- the reaction CHCCHCH(O)CC* → CHCCHCHO* + C2* on Rh(100): rev-vdW-DF2 (remark: not checked against measurements) ΔE of reaction with adsorbates at infinite separation 0.10 eV
- (100) LiF surface, ligand transfer F* + Si(CH3)3(OCH3) → OCH3* + SiF(CH3)3, which hands OCH3 to a top Li atom (originally bonded to 5 F), cell area 1.18 nm²: ωB97M-V//r²SCAN+rVV10 (remark: not checked against measurements; a surface atom is also pulled from its site; the product has a lower form) reaction energy at infinite separation of both reactants and products 2.59 eV, desorption energy (E_des) of the gas-phase product 1.04 eV